First-principles data

At the r²SCAN level, aluminium arsenide (AlAs) in No. 216 (compressive loading in the [110] direction, uniaxial stress state) shows a distance between the Al-As neighbours that the load stretches most (at 0% compressive strain) of 2.457 Å, a distance between the Al-As neighbours that the load stretches most (at 0.8% compressive strain) of 2.457 Å, a distance between the Al-As neighbours that the load stretches most (at 2% compressive strain) of 2.456 Å, a distance between the Al-As neighbours that the load stretches most (at 4% compressive strain) of 2.454 Å, a distance between the Al-As neighbours that the load stretches most (at 6% compressive strain) of 2.450 Å and a distance between the Al-As neighbours that the load stretches most (at 8% compressive strain) of 2.447 Å.